With DFT-r2SCAN, we obtain for VRu5Ir2 in Amm2 a bulk modulus B_0 of 336 GPa.

Calculations on LaMn2AuTe2O12 in P-1 with r²SCAN+U yield a bulk modulus B_0 of 70 GPa.

With DFT-PBEsol, we obtain for TiCrFe2Sb2 in I-42d a bulk modulus B_0 of 171 GPa.

With DFT-r2SCAN, we obtain for Ge2As2O7 in P-1 a bulk modulus B_0 of 10 GPa.

With DFT-r2SCAN, we obtain for MnCoNiGe in P42/mmc a bulk modulus B_0 of 182 GPa.

Calculations on Mg3SiTe in R-3m with r²SCAN+rVV10 yield a bulk modulus B_0 of 30 GPa.

With DFT-r2SCAN, we obtain for Sc2OsSi2 in C2/m a bulk modulus B_0 of 136 GPa.

Calculations on Ti4W8Au3 in I4/mmm with DFT-r2SCAN yield a bulk modulus B_0 of 227 GPa.

With r²SCAN+U, we obtain for Cu3VO4 in C2/c a bulk modulus B_0 of 82 GPa.

With DFT-r2SCAN, we obtain for Ba16TiOsW6O40 in P1 a bulk modulus B_0 of 77 GPa.

Calculations on KPtGa6 in P4/nbm with DFT-r2SCAN yield a bulk modulus B_0 of 23 GPa.

Calculations on alpha-sodium ferrite with r²SCAN+U+rVV10 yield a bulk modulus B_0 of 132 GPa.